We ran DD-PBE0 on F_i in a-Ga-Zn-O (Ga:Zn = 1:5) (site where it relaxes to a fluoride ion in the -1 charge state, d(F–Ga) = 2.00 Å, d(F–Zn) = 2.04, 2.30 Å, EF = EC, μ_F = ½E(F2)) (remark: a learned potential made the glass; not checked against measurements; one site in one model) and found that its formation energy (charge -1) is -4.18 eV.
We ran HSE06 on O_i in a-In-Ga-O (In:Ga = 3:1) (mean over 6 sites with 4 In around the defect's anion, Fermi level at the conduction band minimum, against ½O2) (remark: a learned potential made the glass; not checked against measurements, and a related check on crystals missed) and found that its formation energy (charge -2) is -0.31 eV.
When fluorine interstitial defect in amorphous In-Ga-Zn oxide of metal composition In:Ga:Zn = 3:1:1 (site where it relaxes to a fluoride ion in charge state -1, F coordinated to two In atoms at 2.11 and 2.24 Å, EF at the CBM, relative to ½F2) is calculated with DD-PBE0 (remark: a learned potential made the glass; not checked against measurements; one site in one model), the formation energy (charge -1) is -3.29 eV.
We ran r²SCAN+rVV10//rev-vdW-DF2 on atomic B adsorbed on Rh(100) (remark: the same calculation in rev-vdW-DF2 missed its lab check) and found that its formation energy (against BH3(g) and H2(g)) is -2.52 eV.
When O interstitial close to the Si(001)/Si4O5N2 interface (1.4 Å into the Si from interface 1, bonded to 2 Si at charge 0, Fermi level at the VBM of Si, against O2 molecules) is calculated with r2SCAN (remark: one site in one model; the defect moves or rebonds away from this site; not checked against measurements), the formation energy (charge 0) is -4.20 eV.
When Zr(C2H5)Br3 adsorbed on Al-terminated D023-ZrAl3(110) is calculated with r²SCAN+rVV10//rev-vdW-DF2 (remark: the same calculation in rev-vdW-DF2 missed its lab check), the formation energy (against Zr(s), HBr(g), CH4(g) and H2(g)) is -5.58 eV.
We ran r2SCAN on an O vacancy near the interface of HfO2 on GaN(0001) (3.0 Å into the amorphous HfO2 from interface 1, the Ga face, (0001), of GaN against HfO2, at a site bonded to 3 Hf, Fermi level at the VBM of GaN, against O2 molecules) (remark: one site in one model; includes a wider rearrangement of the stack; the defect moves or rebonds away from this site; not checked against measurements) and found that its formation energy (charge +1) is 2.72 eV.
When Ge on Si's site near the interface of pseudomorphic Si0.75Ge0.25 on Si(001) (3.4 Å into the Si from interface 1, at a site bonded to 4 Si, Fermi level at the VBM of Si0.75Ge0.25, against Ge and Si) is calculated with r2SCAN (remark: one site in one model; not checked against measurements), the formation energy (charge 0) is 0.03 eV.
When Al(CH3)2 adsorbate on Al/Ni-terminated NiAl(110) with a preadsorbed dmap density of 2.4 nm⁻² (1.64 nm² cell, dmap: 1-dimethylamino-2-propoxide) is calculated with RPBE//rev-vdW-DF2 (remark: the same calculation in rev-vdW-DF2 missed its lab check on clean surfaces; the layer rearranges into a higher form than its reference, and a lower one may exist; the layer has a lower arrangement that the search missed), the formation energy (against Al(s), CH4(g) and H2(g)) is 0.77 eV.
When In replacing Si near the interface of an amorphous SiO2 layer on amorphous InGaZnO4 (2.1 Å into the amorphous SiO2 from interface 1, at a site bonded to 4 O, Fermi level at the VBM of amorphous InGaZnO4, against tetragonal In and Si) is calculated with r2SCAN (remark: one site in one model; not checked against measurements), the formation energy (charge 0) is 7.12 eV.
We ran RPBE//rev-vdW-DF2 on SiH2CH3 on Si-terminated NbSi2(10-12) with 16.9 Nb atoms per nm² preadsorbed (1.53 nm² of surface per periodic cell) (remark: the same calculation in rev-vdW-DF2 missed its lab check on clean surfaces; the surface itself rearranges; the layer rearranges into a lower form than its reference; an adsorbed state may be short-lived; the layer is metastable) and found that its formation energy (against CH4(g), SiH4(g) and H2(g)) is -1.16 eV and its change in adsorption energy from the clean surface (positive if weaker) is -1.09 eV.
When H adatom on Ru(10-15) precovered with 7.4 CH3 per nm² (1.35 nm² of surface per periodic cell) is calculated with rev-vdW-DF2 (remark: this method missed its lab check on clean surfaces), the formation energy (against H2(g)) is -0.42 eV and the change in adsorption energy from the clean surface (positive if weaker) is 0.22 eV.
We ran r2SCAN on N replacing O near the interface of an amorphous HfO2 layer on amorphous InGaZn4O7 (2.8 Å into the amorphous HfO2 from interface 2, at a site bonded to 3 Hf + 1 Zn, Fermi level at the VBM of amorphous InGaZn4O7, against N2 molecules and O2 molecules) (remark: one site in one model; includes a wider rearrangement of the stack; not checked against measurements) and found that its formation energy (charge +3) is 2.01 eV and its formation energy (charge +2) is 2.66 eV.
When a neutral Al vacancy in tetragonal niobium trialuminide (NbAl3) (I4/mmm, tetragonal) (rich limits from the elemental reference phases or the onset of spontaneous vacancy formation, neglecting secondary compound phases) is calculated with RPBE on r²SCAN geometries (remark: not checked against measurements), the formation energy (Nb-rich) is 1.50 eV and the formation energy (Al-rich) is 2.06 eV.
We ran HSE06 on interstitial H near the interface of SiO2 on 4H-SiC(11-20) (4.3 Å into the amorphous SiO2 from interface 1, bonded to 1 O at charge +1, bonded to 1 Si at charge -1, Fermi level at the VBM of 4H-SiC, against H2 molecules) (remark: one site in one model; its rebonding leaves an atom further out short of a bond; the H stays a proton, with its electrons on the stack's own atoms; not checked against measurements) and found that its formation energy (charge 0) is 1.80 eV.
When oxygen vacancy in amorphous tin–zinc oxide (Sn:Zn atomic ratio 1:2) (site-averaged (5 sites), O site coordinated by 1 Sn + 2 Zn, EF = E_CBM, reference ½O2) is calculated with HSE06 (remark: a learned potential made the glass; not checked against measurements; some of its traps are shallow in r2SCAN, and may ionise in a larger cell), the formation energy (charge 0) is 2.96 eV.
We ran HISS on an H interstitial near the Al2O3/In0.5Ga0.5As(110) interface (8.0 Å into the In0.5Ga0.5As from interface 2, the lower (110) face of In0.5Ga0.5As against Al2O3, bonded to 1 As at charge +1, bonded to 1 Ga at charge -1, Fermi level at the VBM of In0.5Ga0.5As, against H2 molecules) (remark: one site in one model; not checked against measurements) and found that its formation energy (charge 0) is 1.86 eV.
We ran RPBE//rev-vdW-DF2 on adsorbed CH3CH2O on Mo(110) with preadsorbed Cl at 8.9 atoms/nm² (1.12 nm² of surface per periodic cell) (remark: the same calculation in rev-vdW-DF2 missed its lab check on clean surfaces; the layer rearranges into a higher form than its reference, and a lower one may exist) and found that its formation energy (against CH4(g), H2O(g) and H2(g)) is 2.76 eV and its change in adsorption energy from the clean surface (positive if weaker) is 1.80 eV.
When Hf(CpH)Cl adsorbed on Hf/N-terminated HfN(100) is calculated with RPBE//rev-vdW-DF2 (remark: the same calculation in rev-vdW-DF2 missed its lab check), the formation energy (against Hf(s), CH4(g), HCl(g) and H2(g)) is 4.30 eV.
We ran HISS on Al replacing Hf near the interface of an amorphous HfO2 layer on amorphous Al2O3 (5.5 Å into the amorphous HfO2 from interface 2, at a site bonded to 6 O, Fermi level at the VBM of amorphous HfO2, against fcc Al and hcp Hf) (remark: one site in one model; a hybrid's energy for a metal is a doubtful reference; not checked against measurements) and found that its formation energy (charge +1) is 2.67 eV, its formation energy (charge 0) is 4.66 eV and its formation energy (charge -1) is 5.88 eV.
We ran RPBE//rev-vdW-DF2 on Al(N(CH3)2)2 adsorbed on a (10-11)-oriented, aluminum-terminated Ni2Al3 substrate (remark: the same calculation in rev-vdW-DF2 missed its lab check) and found that its formation energy (against Al(s), CH4(g), NH3(g) and H2(g)) is 3.38 eV.
When an interstitial N2 molecule in a-InGaZnO of composition In:Ga:Zn = 1:1:2 (void-adjacent site where it sits as molecular N2 in charge state 0, neither N bonded to a metal, EF at the CBM, relative to N2 gas) is calculated with HSE06 (remark: a learned potential made the glass; not checked against measurements; without dispersion; one site in one model), the formation energy (charge 0) is 1.24 eV.
We ran r²SCAN+rVV10//rev-vdW-DF2 on Al(CH3)2 adsorbed on Al-terminated γ-TiAl(110) precovered with 8.8 Cl per nm² (1.37 nm² of surface per periodic cell) (remark: the same calculation in rev-vdW-DF2 missed its lab check on clean surfaces; the surface itself rearranges; the layer rearranges into a lower form than its reference; the search may have missed a lower arrangement of the layer; may include a further rebuilding of the surface; the layer is metastable; the slab's lower magnetic state isn't used) and found that its formation energy (against Al(s), CH4(g) and H2(g)) is 0.75 eV.
When a near-interface Si vacancy in Si2N2O/Si(001) (site coordinated to 4 Si in the Si layer, 5.2 Å from interface 1, Fermi level at the top of the Si valence band, with respect to elemental Si) is calculated with HSE06 (remark: one site in one model; a nearby site is lower; a lower state of another sort isn't counted; not checked against measurements), the formation energy (charge +1) is 3.45 eV, the formation energy (charge -1) is 4.21 eV and the formation energy (charge -2) is 5.35 eV.
When a Ga vacancy near the interface of pseudomorphic Al0.25Ga0.75N on GaN(0001) (3.5 Å into the Al0.25Ga0.75N from interface 2, the N face, (000-1), of GaN against Al0.25Ga0.75N, at a site bonded to 4 N, Fermi level at the VBM of GaN, against α-Ga) is calculated with HISS (remark: one site in one model; a broken-symmetry spin state; a hybrid's energy for a metal is a doubtful reference; not checked against measurements), the formation energy (charge +1) is 6.78 eV.
When tmm adsorbed on Al/Cu-terminated η2-CuAl(001) (axes b < c < a) (tmm: trimethylenemethane) is calculated with RPBE//rev-vdW-DF2 (remark: the same calculation in rev-vdW-DF2 missed its lab check), the formation energy (against CH4(g) and H2(g)) is 3.53 eV.
We ran r²SCAN+rVV10//rev-vdW-DF2 on atomic O adsorbed on Ru/Si-terminated CsCl-type RuSi(110) precovered with 6.2 CO per nm² (0.97 nm² of surface per periodic cell) (remark: the same calculation in rev-vdW-DF2 missed its lab check on clean surfaces) and found that its formation energy (against H2O(g) and H2(g)) is -0.49 eV and its change in adsorption energy from the clean surface (positive if weaker) is -0.18 eV.
When Ga_Si near the interface of the SiO2-capped polar faces of GaN (3.8 Å into the amorphous SiO2 from interface 2, the N face, (000-1), of GaN against SiO2, at a site bonded to 4 O, Fermi level at the VBM of GaN, against α-Ga and Si) is calculated with HSE06 (remark: one site in one model; a hybrid's energy for a metal is a doubtful reference; not checked against measurements), the formation energy (charge -1) is 5.93 eV.
We ran r²SCAN+rVV10//rev-vdW-DF2 on Ru(C2H5)Cl(CO)3 adsorbed on Al/Ru-terminated RuAl(110) (remark: the same calculation in rev-vdW-DF2 missed its lab check; a ligand is bound by another atom than usual; the slab's lower magnetic state isn't used) and found that its formation energy (against Ru(s), CH4(g), H2O(g), HCl(g) and H2(g)) is 3.01 eV.
We ran optB88-vdW//rev-vdW-DF2 on adsorbed SiBrCl on the Mo–Si-terminated t-MoSi2(110) surface (t = tetragonal) (remark: the same calculation in rev-vdW-DF2 missed its lab check; some starts fell apart, so it may be short-lived) and found that its formation energy (against HCl(g), SiH4(g), HBr(g) and H2(g)) is -2.86 eV.
We ran HSE06 on interstitial H in the near-interface region of the HfO2/In-terminated InP(001) system (4.3 Å into the amorphous HfO2 from interface 1, the upper cation-terminated (001) face of InP against HfO2, bonded to 1 O at charge +1, bonded to 3 Hf at charge -1, Fermi level at the VBM of InP, against H2 molecules) (remark: one site in one model; includes a wider rearrangement of the stack; not checked against measurements) and found that its formation energy (charge +1) is -1.65 eV.
We ran RPBE//rev-vdW-DF2 on CCHCHCHC adsorbed on (110)-oriented, Al/Co-terminated CoAl after predeposition of 13.2 Al atoms per nm² (0.91 nm² of surface per periodic cell) (remark: the same calculation in rev-vdW-DF2 missed its lab check on clean surfaces) and found that its formation energy (against CH4(g) and H2(g)) is 7.30 eV and its change in adsorption energy from the clean surface (positive if weaker) is 1.24 eV.